Calculated properties

Compound & Symmetry & Case & Functional & Remark & MLIP energy of adjacent coadsorbed CH4 fragments (MLIP-relaxed structures) [eV] \\
\hline
rhombohedral intermetallic Zr2Zn3Al & R-3m & (0001) facet & PET-MAD, on structures that it relaxed and DFT didn't & on the Zr side of (0001), C next to Zr, H to Al and Zr & -0.61 \\
tetragonal intermetallic CrCoPt2 & P4/mmm & (111) facet & PET-MAD, on structures that it relaxed and DFT didn't & on (111), C next to Cr, H to Co, Cr and Pt & -0.25 \\
CaLaCrTiO6 & Pc & (010) surface & PET-MAD, on structures that it relaxed and DFT didn't & on (010), C next to Cr, H to O & 0.36 \\
B2 CoAl & Pm-3m & (110) facet & PET-MAD, on structures that it relaxed and DFT didn't & on (110), next to Al and Co & -0.03 \\
skutterudite-type NiSb3 & - & (100) facet & PET-MAD, on structures that it relaxed and DFT didn't & on the second side of (100), C next to Ni, H to Ni and Sb & 1.06 \\